Task: estimate the HSE06 hybrid DFT result for hexagonal NaNbSe₂ in P6₃/mmc, no. 194 (+1.2% biaxial strain in the (0001) plane).
Answer: calculated gap between filled and empty levels 0.962 eV

Task: estimate the PBE0 result for Nb substituting for Ti in orthorhombic BaO₃Ti in Pmm2, no. 25 (25% Nb doping, -1% biaxial strain in the (100) plane).
Answer: calculated gap between filled and empty levels 0.000 eV

Q: What does DFT-LDA give for Nb substituting for W (site 1 of 4) in trigonal SeTeW in P3m1, no. 156 (substitution level 1/12)?
A: The calculated gap between filled and empty levels is 0.000 eV.

Q: What does DFT-LDA give for Al substituting for Cd in rock-salt CdS (substitution level 1/16)?
A: The calculated gap between filled and empty levels is 0.000 eV.

Q: What does DFT (PBE) give for a neutral O interstitial in MgMn3F8 in Immm (24-atom cell)?
A: The calculated gap between filled and empty levels is 0.081 eV.

Q: What does DFT (PBE) give for C substituting for N in orthorhombic Al₂BGaNP₃ in Amm2, no. 38 (substitution level 1/4)?
A: The calculated gap between filled and empty levels is 0.000 eV.

Task: estimate the PBE0 result for the neutral Mg vacancy in perovskite F₃KMg (supercell of 40 atoms).
Answer: calculated gap between filled and empty levels 0.000 eV, net spin moment of the cell 2 μB and largest spin moment on one atom 0.256 μB

Task: estimate the DFT (PBE) result for Bi substituting for W in a sheet of WTe2 (under -0.75% of biaxial strain in its plane, 25% Bi).
Answer: calculated gap between filled and empty levels 0.000 eV

Task: estimate the PBE0@PBE result for the neutral Mg self-interstitial in tetragonal Mg₂N₄SiSn in I-4, no. 82 (supercell of 32 atoms).
Answer: calculated gap between filled and empty levels 2.164 eV

Task: estimate the DFT (PBEsol) result for a neutral P interstitial in Al3NP2 in C222 (24-atom cell).
Answer: calculated gap between filled and empty levels 0.000 eV

Q: What does DFT-LDA give for Sn substituting for Sb in orthorhombic Na₃Sb in Cmcm, no. 63 (-1.2% (11-20) epitaxial strain, dopant fraction 1/8)?
A: The calculated gap between filled and empty levels is 0.000 eV.

Task: estimate the HSE06+D4 result for the neutral Zn self-interstitial in trigonal CdMg₂O₄Zn in P3m1, no. 156 (supercell of 32 atoms).
Answer: calculated gap between filled and empty levels 1.002 eV